First-principles data

Q: What does CCSD(T)//PBE0-D3(BJ) give for the gas-phase reaction HfEtCl3 → HfCl3 + Et (remark: not checked against measurements)?
A: The BDE_298 is 302.4 kJ mol⁻¹.

Q: What does CCSD(T)//PBE0-D3(BJ) give for the gas-phase reaction SiH2(thf) → SiH2 + THF (thf: tetrahydrofuran) (remark: not checked against measurements)?
A: The BDE_298 is 91.2 kJ mol⁻¹.

Task: estimate the CCSD(T)//PBE0-D3(BJ) result for the gas-phase reaction SnHBr3 → SnHBr2 + Br.
Answer: BDE_298 308.7 kJ mol⁻¹

Task: estimate the ωB97M(2)//PBE0-D3(BJ) result for the gas-phase reaction Zr(NMe2)2(OiPr)2 → Zr(NMe2)2(OiPr) + OiPr (remark: not checked against measurements).
Answer: BDE_298 489.2 kJ mol⁻¹

Task: estimate the CCSD(T)//PBE0-D3(BJ) result for the gas-phase reaction GeCl2(NH2)2 → GeCl(NH2)2 + Cl.
Answer: BDE_298 401.8 kJ mol⁻¹

Q: What does ωB97M-V//PBE0-D3(BJ) give for the gas-phase reaction Pt(vtms)(CO)3 → Pt(vtms)(CO)2 + CO (vtms: vinyltrimethylsilane) (remark: not checked against measurements)?
A: The BDE_298 is 5.3 kJ mol⁻¹, the ΔrG (298 K, 1 bar) is -37 kJ mol⁻¹, the ΔrG (500 K, 1 bar) is -68 kJ mol⁻¹ and the ΔrG (700 K, 1 bar) is -97 kJ mol⁻¹.

Q: What does ωB97M-V//PBE0-D3(BJ) give for the gas-phase reaction Ti(NMe2)(OMe)3 → Ti(OMe)3 + NMe2 (remark: not checked against measurements; unsure, as CCSD(T) disagrees)?
A: The BDE_298 is 276.3 kJ mol⁻¹, the ΔrG (298 K, 1 bar) is 212 kJ mol⁻¹, the ΔrG (500 K, 1 bar) is 167 kJ mol⁻¹ and the ΔrG (700 K, 1 bar) is 123 kJ mol⁻¹.

Q: What does ωB97M-V//PBE0-D3(BJ) give for the gas-phase reaction Ca(OMe)2 → Ca(OMe) + OMe (remark: not checked against measurements)?
A: The BDE_298 is 399.2 kJ mol⁻¹, the ΔrG (298 K, 1 bar) is 357 kJ mol⁻¹, the ΔrG (500 K, 1 bar) is 326 kJ mol⁻¹ and the ΔrG (700 K, 1 bar) is 295 kJ mol⁻¹.

Task: estimate the CCSD(T)//PBE0-D3(BJ) result for the gas-phase reaction PH2(OiPr) → PH2 + OiPr (remark: not checked against measurements).
Answer: BDE_298 336.6 kJ mol⁻¹

Task: estimate the CCSD(T)//PBE0-D3(BJ) result for the gas-phase reaction Zr(NMe2)3(dmp) → Zr(NMe2)3 + dmp (dmp: 3-dimethylaminopropyl) (remark: not checked against measurements).
Answer: BDE_298 345.4 kJ mol⁻¹

Q: What does PBE0-D3(BJ) give for the gas-phase reaction Ti(NMe2)(OH)3 → Ti(OH)3 + NMe2 (remark: not checked against measurements)?
A: The BDE_298 is 282.9 kJ mol⁻¹ and the reaction entropy change at 298 K, 1 bar is 178 J/(mol K).

Q: What does PBE0-D3(BJ) give for the gas-phase reaction Ti(C5Me5)Et3 → Ti(C5Me5)Et2 + Et?
A: The BDE_298 is 195.3 kJ mol⁻¹ and the reaction entropy change at 298 K, 1 bar is 184 J/(mol K).

Task: estimate the PBE0-D3(BJ) result for the gas-phase reaction SiCp(NMe2)3 → SiCp(NMe2)2 + NMe2 (remark: not checked against measurements).
Answer: BDE_298 379.4 kJ mol⁻¹ and reaction entropy change at 298 K, 1 bar 212 J/(mol K)

Q: What does ωB97M-V//PBE0-D3(BJ) give for the gas-phase reaction BH3(PH3) → BH3 + PH3 (remark: this method missed its lab check)?
A: The BDE_298 is 94.4 kJ mol⁻¹, the ΔrG (298 K, 1 bar) is 53 kJ mol⁻¹, the ΔrG (500 K, 1 bar) is 25 kJ mol⁻¹ and the ΔrG (700 K, 1 bar) is -3 kJ mol⁻¹.

Task: estimate the ωB97M(2)//PBE0-D3(BJ) result for the gas-phase reaction SiCl3(OiPr) → SiCl2(OiPr) + Cl.
Answer: BDE_298 472.9 kJ mol⁻¹

Task: estimate the ωB97M(2)//PBE0-D3(BJ) result for the gas-phase reaction Te(OiPr)2 → Te(OiPr) + OiPr (remark: not checked against measurements).
Answer: BDE_298 252.2 kJ mol⁻¹

Q: What does PBE0-D3(BJ) give for the gas-phase reaction ReI3 → ReI2 + I?
A: The BDE_298 is 207.4 kJ mol⁻¹ and the reaction entropy change at 298 K, 1 bar is 106 J/(mol K).

Task: estimate the ωB97M-V//PBE0-D3(BJ) result for the gas-phase reaction MoO2Cl2(C2H4) → MoO2Cl2 + C2H4 (remark: this method missed its lab check; a ligand is only loosely held).
Answer: BDE_298 10.5 kJ mol⁻¹, ΔrG (298 K, 1 bar) -24 kJ mol⁻¹, ΔrG (500 K, 1 bar) -50 kJ mol⁻¹ and ΔrG (700 K, 1 bar) -76 kJ mol⁻¹

Task: estimate the PBE0-D3(BJ) result for the gas-phase reaction GeH2(NH3) → GeH2 + NH3 (remark: not checked against measurements).
Answer: BDE_298 99.4 kJ mol⁻¹ and reaction entropy change at 298 K, 1 bar 129 J/(mol K)

Q: What does ωB97M(2)//PBE0-D3(BJ) give for the gas-phase reaction Sb(SiMe3)3 → Sb(SiMe3)2 + SiMe3?
A: The BDE_298 is 276.5 kJ mol⁻¹.

Task: estimate the ωB97M-V//PBE0-D3(BJ) result for the gas-phase reaction InCl3 → InCl2 + Cl (remark: not checked against measurements).
Answer: BDE_298 361.9 kJ mol⁻¹, ΔrG (298 K, 1 bar) 320 kJ mol⁻¹, ΔrG (500 K, 1 bar) 291 kJ mol⁻¹ and ΔrG (700 K, 1 bar) 261 kJ mol⁻¹

Q: What does ωB97M(2)//PBE0-D3(BJ) give for the gas-phase reaction SnH3(SiH3) → SnH2(SiH3) + H?
A: The BDE_298 is 311.7 kJ mol⁻¹.

Task: estimate the r2SCAN-D4//PBE0-D3(BJ) result for the gas-phase reaction ZnCl(OiPr) → ZnCl + OiPr (remark: not checked against measurements).
Answer: BDE_298 335.0 kJ mol⁻¹

Task: estimate the r2SCAN-D4//PBE0-D3(BJ) result for the gas-phase reaction Mg(guan)2 → Mg(guan) + guan (guan: N,N'-diisopropyl-2-dimethylamidoguanidinato) (remark: not checked against measurements).
Answer: BDE_298 413.8 kJ mol⁻¹